Computed values

- SnGeSSe3 (space group Cm), sheet, 2 layers: PET-OMAD-S+D3(BJ) (machine-learned potential) cleavage energy 0.6 J m-2
- In4S3Te3 (space group Cm), sheet, 1 layer: PBE+D3(BJ) cleavage energy 0.4 J m-2
- MoWTe$_{4}$ (space group No. 31), two-dimensional structure, layer count 1: r2SCAN meta-GGA (remark: doubtful: it includes the strain energy of another functional's geometry) cleavage energy 0.0 J m-2
- Bi4SeTe5 (space group P2/m), sheet, 1 layer: PBE+D3(BJ) (remark: doubtful) cleavage energy 0.4 J m-2
- BiSbSe$_{2}$Te (space group No. 160), two-dimensional structure, 2-layer: MACE-MPA-0+D3(BJ) (machine-learned potential) cleavage energy 0.4 J m-2
- Ga$_{2}$InSe$_{3}$ (space group No. 8), two-dimensional structure, layer count 1: r2SCAN+D3(BJ) cleavage energy 0.3 J m-2
- Sn$_{2}$ZrHfS$_{8}$ (space group No. 6), two-dimensional structure, layer count 1: PBE+D3(BJ) cleavage energy 0.3 J m-2
- bulk Janus 3R-MoSSe, two-dimensional structure, 2-layer: DFT-LDA cleavage energy 0.4 J m-2
- rhombohedral Sb2Se3 (space group R-3m), sheet, 2 layers: PBE+D4 cleavage energy 0.4 J m-2
- rucklidgeite (Bi$_{2}$PbTe$_{4}$), two-dimensional structure, layer count 1: optB88-vdW cleavage energy 0.4 J m-2
- Bi$_{2}$MnTe$_{4}$ (space group No. 166), two-dimensional structure, layer count 1: PET-OMat-S+D3(BJ) (machine-learned potential) cleavage energy 0.4 J m-2
- Ga$_{2}$TeSe (space group No. 160), two-dimensional structure, 3-layer: PET-OMat-S+D3(BJ) (machine-learned potential) cleavage energy 0.3 J m-2
- monoclinic Sb4SSeTe4 (space group Cm, monoclinic), sheet, number of layers: 1: PET-MAD-S 1.6+D3(BJ) (machine-learned potential) cleavage energy 0.4 J m-2
- In$_{2}$SeS (space group No. 156), two-dimensional structure, 4-layer: PBE+D3(BJ) cleavage energy 0.3 J m-2
- MoWS$_{2}$Te$_{2}$ (space group No. 8), two-dimensional structure, layer count 1: r2SCAN+D3(BJ) cleavage energy 0.5 J m-2
- GaTeCl (space group No. 58), two-dimensional structure, 3-layer: SevenNet-l3i5+D3(BJ) (machine-learned potential) cleavage energy 0.2 J m-2